According to DFT-PBEsol, Ru3Si (space group P4/mmm) has a crystal density of 10.69 g/cm^3, an E_compound − E_competing phases of 84 meV/atom and a total density of states (TDOS) at EF of 0.66 per eV per atom. According to HSEsol, In3AsSe3 (space group Cm) has a calculated direct gap Eg^dir of 0.87 eV, a crystal density of 5.38 g/cm^3 and an E_compound − E_competing phases of 16 meV/atom. At the DFT-r2SCAN level, a (11-1) slab of beryllium diphosphide (space group C2/c) shows an ionization potential (IP) of 5.17 eV. According to r2SCAN+rVV10, a (10-1) slab of Ga7AlSe20 (space group Cm) has a surface formation energy of 0.15 J/m^2. At the DFT-r2SCAN level, a (010) slab of Cu2MgSiTe3S (space group Cm) shows a surface formation energy of 0.49 J/m^2. At the DFT-r2SCAN level, a (120) slab of Cu7AuGa8O16 (space group C2/m) shows a surface formation energy of 0.85 J/m^2. According to DFT-r2SCAN, chromium metal (space group Im-3m) has a bulk modulus B of 108 GPa. In the lab, it shows a bulk modulus of 160 GPa (bcc). According to r2SCAN+rVV10, Be2Ge2As3P (space group C2) has an average volume per atom of 19.0 Å³/atom.